{"compound": "FePd2Te6", "space_group": "C2/m", "method": "r²SCAN+rVV10", "volume [Å³ per atom]": 24.6}
{"compound": "Cs3Sn2Cl7", "space_group": "I4/mmm", "method": "r²SCAN+rVV10", "volume [Å³ per atom]": 35.5}